When demicheleite-(I) (bismuth sulfide iodide) (No. 62) is calculated with an optimally tuned hybrid (PBE-based, with a spin-orbit correction), the calculated excess of the least direct gap over the band gap, by the optimally tuned hybrid is 0.02 eV.
When cesium sodium gadolinium chloride double perovskite is calculated with r²SCAN (remark: the magnetic order is undecided), the magnetic moment is 0.70 μB per atom.
When TlCa(NO2)3 (Cm) is calculated with HSE06, the calculated least direct gap is 4.34 eV, the density is 3.51 g/cm³ and the energy above competing phases is 155 meV/atom.
We ran r²SCAN on LiH5TeO6 (P1) and found that its volume is 8.4 Å³ per atom.